First-principles data

| Compound | Space group | Method | Remark | K_0 [GPa] |
|---|---|---|---|---|
| MgHfCu₂ | P4/mmm | PBEsol | - | 89 |
| HfSn₂GeO₈ | C2/m | PET-OMAD-S (machine-learned potential) | - | 202 |
| Sc5FeSe6 | P-31m | r2SCAN | not the ground state | 71 |
| W₂MoRu | Fm3̄m | PBEsol | - | 311 |
| TiAg₂ | P4/nmm | PBEsol | - | 119 |
| YRuSi | P4/nmm | HSE06 | - | 111 |
| CdAlInGeSbAs₃ | P1 | PBEsol | - | 57 |
| RbBiIn₂I₆ | R3 | HISS | - | 11 |
| K₂CdZnP₂ | P6̄m2 | PET-OMat-S (machine-learned potential) | - | 32 |
| In5Ga | C2/m | PBEsol | - | 47 |
| TaPdCu | P6̄m2 | MACE-MPA-0 (machine-learned potential) | - | 191 |
| Co₃GeAl₂ | P4/mmm | HSE06 | - | 160 |
| SrCaO2 | R-3m | PBEsol | - | 103 |
| Ni₂SnGe₃ | Pn3̄m | PBEsol | - | 115 |
| LaAuZn₂Ge | I4mm | PET-OMat-S (machine-learned potential) | - | 80 |
| Ga₄BAs₅ | I4̄ | PBEsol | - | 79 |
| ZnYAl₄ | Immm | PBEsol | - | 76 |
| Ga₄AlBN₆ | R3 | PBEsol | - | 209 |
| Sc₂GeN | P6₃/mmc | MACE-MPA-0 (machine-learned potential) | - | 116 |
| MgSn₄Se₅ | C2/m | SevenNet-l3i5 (machine-learned potential) | - | 47 |
| Ga₅In₂As₄Sb₃ | R3m | SevenNet-l3i5 (machine-learned potential) | - | 43 |
| Zr₂FeHg | P4/mmm | PET-OMat-S (machine-learned potential) | - | 101 |
| AgAuHgSiSeTe₃ | P1 | PBEsol | - | 36 |
| ZrTeH₂ | R3m | PBEsol | - | 94 |
| AuAl₃P₄ | P3m1 | HSE06 | - | 90 |
| Mg2ZrRh4In | P4/mmm | PET-OMat-S (machine-learned potential) | - | 140 |
| Ag₂HgZrTe₄ | I4̄2m | PET-OMat-S (machine-learned potential) | - | 37 |
| Pt₄GaGe | P4/mmm | PBEsol | - | 204 |
| KRbLaSbSe₄ | P2/m | PBEsol | - | 36 |
| LaPtCu₂ | R3m | PBEsol | - | 97 |
| RbLi₂H₃ | Immm | PET-MAD-S 1.6 (machine-learned potential) | - | 24 |
| Y₂Cu₂Sn | Cmmm | r2SCAN | - | 79 |